According to DFT (LDA), Cu2InGaO4 [P2/m] has a GH of 50.18 GPa, a Young's modulus (Voigt–Reuss–Hill average) of 137.0 GPa, a Poisson's ratio (Hill) of 0.365, a longitudinal sound speed in the polycrystalline material of 6.012 km s⁻¹ and a vt (polycrystal) of 2.773 km s⁻¹. According to N12, NaB2NbO6 [R-3] has a GH of 38.30 GPa, a Young's modulus (Voigt–Reuss–Hill average) of 94.05 GPa, a c11 of 205.0 GPa, a c12 of 16.51 GPa and a c13 of 18.25 GPa. According to MACE-MPA-0 (machine-learned potential), CdAlNO [Pmc21] has a GH of 47.51 GPa, a Young's modulus (Voigt–Reuss–Hill average) of 126.5 GPa, a Poisson's ratio (Hill) of 0.331, a longitudinal sound speed in the polycrystalline material of 5.916 km s⁻¹, a vt (polycrystal) of 2.972 km s⁻¹ and an elastic-constant Debye temperature TD of 421.2 K. At the SevenNet-0 (machine-learned potential) level, MgNbIrZn [F-43m] shows a GH of 19.51 GPa, a Young's modulus (Voigt–Reuss–Hill average) of 56.08 GPa, a c11 of 174.9 GPa, a c12 of 134.5 GPa, a c44 of 19.06 GPa and a Poisson's ratio (Hill) of 0.437. At the PET-MAD-S 1.6 (machine-learned potential) level, TiRh2Al3 [Pm] shows a GH of 60.32 GPa, a Young's modulus (Voigt–Reuss–Hill average) of 158.3 GPa, a Poisson's ratio (Hill) of 0.313, a longitudinal sound speed in the polycrystalline material of 5.915 km s⁻¹, a vt (polycrystal) of 3.089 km s⁻¹ and an elastic-constant Debye temperature TD of 420.5 K. At the DFT (PBEsol) level, AlVO4 [C2/m] shows a GH of 64.15 GPa, a Young's modulus (Voigt–Reuss–Hill average) of 169.7 GPa, a Poisson's ratio (Hill) of 0.323, a longitudinal sound speed in the polycrystalline material of 8.281 km s⁻¹ and a vt (polycrystal) of 4.239 km s⁻¹. According to SevenNet-0 (machine-learned potential), CdB2TiO6 [R-3] has a GH of 52.97 GPa, a Young's modulus (Voigt–Reuss–Hill average) of 139.7 GPa, a c11 of 273.6 GPa, a c12 of 105.7 GPa, a c13 of 82.26 GPa and a c33 of 140.1 GPa. At the DFT (r2SCAN) level, Mn3FeNi2Al6 [Cmmm] (remark: doubtful) shows a GH of 87.81 GPa, a Young's modulus (Voigt–Reuss–Hill average) of 208.7 GPa, a frequency of the highest optical mode at Γ in the computed cell of 371.8 cm⁻¹, an enthalpy of mixing ΔH_mix from the P4/mmm end members MnFeAl2 and MnNiAl2 of 0.175 meV atom⁻¹, a Poisson's ratio (Hill) of 0.188 and a longitudinal sound speed in the polycrystalline material of 6.438 km s⁻¹. At the DFT (PBEsol) level, MgTe [R3m] shows a GH of 11.37 GPa, a Young's modulus (Voigt–Reuss–Hill average) of 30.90 GPa, an energy relative to zinc blende of -0.73 meV atom⁻¹, a Poisson's ratio (Hill) of 0.359 and a longitudinal sound speed in the polycrystalline material of 3.699 km s⁻¹. At the MACE-MPA-0 (machine-learned potential) level, TiWN [P31m] shows a GH of 87.59 GPa, a Young's modulus (Voigt–Reuss–Hill average) of 231.9 GPa, a c11 of 342.3 GPa, a c12 of 173.7 GPa, a c13 of 147.4 GPa and a c33 of 352.8 GPa. At the SG4 level, AgHg2GaTe4 [I-42m] shows a GH of 15.27 GPa, a Young's modulus (Voigt–Reuss–Hill average) of 41.15 GPa, a c11 of 57.71 GPa, a c12 of 38.65 GPa, a c13 of 38.86 GPa and a c33 of 55.87 GPa. At the MACE-MPA-0 (machine-learned potential) level, Pt3Cu2Ge [Cmmm] shows a GH of 53.48 GPa, a Young's modulus (Voigt–Reuss–Hill average) of 146.3 GPa, a Poisson's ratio (Hill) of 0.368, a longitudinal sound speed in the polycrystalline material of 4.090 km s⁻¹, a vt (polycrystal) of 1.871 km s⁻¹ and an elastic-constant Debye temperature TD of 259.1 K. At the PET-OMat-S (machine-learned potential) level, Au7Cu [Fm-3m] shows a GH of 10.71 GPa, a Young's modulus (Voigt–Reuss–Hill average) of 31.27 GPa, a c11 of 137.4 GPa, a c12 of 127.2 GPa, a c44 of 17.56 GPa and a Poisson's ratio (Hill) of 0.460. At the MACE-MPA-0 (machine-learned potential) level, Ca3ZnO4 [I4/mmm] shows a GH of 67.48 GPa, a Young's modulus (Voigt–Reuss–Hill average) of 167.9 GPa, a c11 of 184.6 GPa, a c12 of 57.00 GPa, a c13 of 70.92 GPa and a c33 of 225.8 GPa. According to MACE-MPA-0 (machine-learned potential), InAl3N2As2 [Cm] has a GH of 31.57 GPa, a Young's modulus (Voigt–Reuss–Hill average) of 84.21 GPa, a Poisson's ratio (Hill) of 0.334, a Vickers hardness (empirical model) of 4.767 GPa, a longitudinal sound speed in the polycrystalline material of 5.322 km s⁻¹ and a vt (polycrystal) of 2.658 km s⁻¹. At the PET-MAD-S 1.6 (machine-learned potential) level, Ba2LaAu [P4/mmm] shows a GH of 12.71 GPa, a Young's modulus (Voigt–Reuss–Hill average) of 31.84 GPa, a c11 of 40.98 GPa, a c12 of 10.49 GPa, a c13 of 13.21 GPa and a c33 of 37.34 GPa. At the PET-OMAD-S (machine-learned potential) level, MgZnSi [F-43m] shows a GH of 25.62 GPa, a Young's modulus (Voigt–Reuss–Hill average) of 68.87 GPa, a c11 of 99.41 GPa, a c12 of 60.72 GPa, a c44 of 30.92 GPa and a Poisson's ratio (Hill) of 0.344. At the PET-OMat-S (machine-learned potential) level, Pb2CrSbO6 [C2/m] shows a GH of 75.49 GPa, a Young's modulus (Voigt–Reuss–Hill average) of 193.6 GPa, a Poisson's ratio (Hill) of 0.282, a longitudinal sound speed in the polycrystalline material of 5.344 km s⁻¹, a vt (polycrystal) of 2.945 km s⁻¹ and an elastic-constant Debye temperature TD of 415.0 K. According to PET-OMat-S (machine-learned potential), CaAl2S4 [Cccm] has a GH of 21.95 GPa, a Young's modulus (Voigt–Reuss–Hill average) of 55.43 GPa, a Poisson's ratio (Hill) of 0.263, a longitudinal sound speed in the polycrystalline material of 5.377 km s⁻¹, a vt (polycrystal) of 3.051 km s⁻¹ and an elastic-constant Debye temperature TD of 358.5 K. At the DFT (PBEsol) level, Na2ThAs2 [P-3m1] shows a GH of 28.10 GPa, a Young's modulus (Voigt–Reuss–Hill average) of 69.98 GPa, a c11 of 96.62 GPa, a c12 of 29.50 GPa and a c13 of 28.39 GPa. At the MACE-MPA-0 (machine-learned potential) level, Pt3Pd6Tl2Cd [C2/m] shows a GH of 41.25 GPa, a Young's modulus (Voigt–Reuss–Hill average) of 112.2 GPa, a frequency of the highest optical mode at Γ in the computed cell of 171.5 cm⁻¹, a Poisson's ratio (Hill) of 0.360, a longitudinal sound speed in the polycrystalline material of 3.659 km s⁻¹ and a vt (polycrystal) of 1.709 km s⁻¹. According to EAM (force field), MoCo2NiAl2 [I4mm] has a GH of 34.65 GPa, a Young's modulus (Voigt–Reuss–Hill average) of 93.83 GPa, a frequency of the highest optical mode at Γ in the computed cell of 304.8 cm⁻¹, an enthalpy of mixing ΔH_mix from the P4/mmm end members MoNi3Al2 and MoCo3Al2 of 0.440 meV atom⁻¹, a Poisson's ratio (Hill) of 0.354 and a longitudinal sound speed in the polycrystalline material of 4.838 km s⁻¹. According to PET-OMAD-S (machine-learned potential), AsB3O6 [C2] has a GH of 36.10 GPa, a Young's modulus (Voigt–Reuss–Hill average) of 89.10 GPa, a Poisson's ratio (Hill) of 0.234, a longitudinal sound speed in the polycrystalline material of 5.816 km s⁻¹, a vt (polycrystal) of 3.427 km s⁻¹ and an elastic-constant Debye temperature TD of 508.6 K. At the rVV10 level, Bi4Te3S3 [Pmn21] shows a GH of 7.27 GPa, a Young's modulus (Voigt–Reuss–Hill average) of 19.72 GPa, a frequency of the highest optical mode at Γ in the computed cell of 250.9 cm⁻¹, an enthalpy of mixing ΔH_mix from the Pnma end members Bi2S3 and Bi2Te3 of 53.33 meV atom⁻¹, a Poisson's ratio (Hill) of 0.356 and a longitudinal sound speed in the polycrystalline material of 2.202 km s⁻¹.